Simulation summary

BeAgAuGeO4 [I-4, tetragonal] by vdW-DF3-opt2 => average volume per atom 12.0 Å³/atom
ordered Ba0.5Sr1.5MgAs2 [Cm, monoclinic] by LDA => average volume per atom 28.4 Å³/atom
RuPdNi2Ge2 [P4mm] by r2SCAN+rVV10 => average volume per atom 13.0 Å³/atom
TiRh2Al [P4/mmm] by HSE06 => average volume per atom 14.0 Å³/atom
TaIrCoAl [R3m, rhombohedral], -1% biaxial strain parallel to (110) by PBEsol => average volume per atom 13.9 Å³/atom
RhPt5 [C2/m, monoclinic], [100] axis strained uniaxially by +2.4% by HSE06 => average volume per atom 14.9 Å³/atom
CuHg2GaTe4 [I-4, tetragonal] by HSE06 => average volume per atom 31.2 Å³/atom
Ti4RuCu [P4/mmm, tetragonal] by PBEsol => average volume per atom 14.9 Å³/atom
LiZn2GaS4 [I-42m, tetragonal], under 5 GPa by r²SCAN => average volume per atom 18.4 Å³/atom
ordered CuGa0.5Al0.5Se2 [I-42m, tetragonal] by r2SCAN+D4+SOC => average volume per atom 21.4 Å³/atom
CoInSi [P2_1/m, monoclinic], +1% biaxial strain parallel to (010) by r²SCAN => average volume per atom 15.5 Å³/atom
K3WO3F3 [R3, rhombohedral] by CHGNet 0.3.0 (machine-learned potential) => average volume per atom 18.2 Å³/atom
Na2BiInTe4 [P2/m] by SevenNet-0 (machine-learned potential) => average volume per atom 32.4 Å³/atom
NaIrS2 [P-3m1, trigonal] by r²SCAN => average volume per atom 18.0 Å³/atom
RuIn3 [P4_2/mnm, tetragonal], -1% biaxial strain parallel to (110) by r²SCAN => average volume per atom 22.2 Å³/atom
In2Se (diindium selenide) [P-3m1, trigonal], -1% biaxial strain parallel to (11-20) by LDA => average volume per atom 25.6 Å³/atom